Q: What does hybrid DFT (HSE06) give for an N vacancy near the interface of pseudomorphic Al0.25Ga0.75N on GaN(0001) (4.1 Å into the Al0.25Ga0.75N from interface 2, the N face, (000-1), of GaN against Al0.25Ga0.75N, at a site bonded to 1 Al + 3 Ga) (remark: one site in one model; a metastable level; this method missed its lab check)?
A: The ε_vert(+2→+1) − E_VBM(GaN) is 1.37 eV, the relaxation energy after the vertical transition from charge +2 to +1 is 1.00 eV and the ΔQ (+2/+1) is 3.7 amu^½ Å.

Task: estimate the a collision-limit estimate on ωB97M-V//PBE0-D3(BJ) result for the gas-phase reaction Mo(CO)5(OH2) → Mo(CO)4(OH2) + CO (remark: not checked against measurements).
Answer: upper limit of log10 k∞ (k∞ in s⁻¹) at 200 °C 2.9, upper limit of log10 k∞ (k∞ in s⁻¹) at 300 °C 5.5 and upper limit of log10 k∞ (k∞ in s⁻¹) at 400 °C 7.2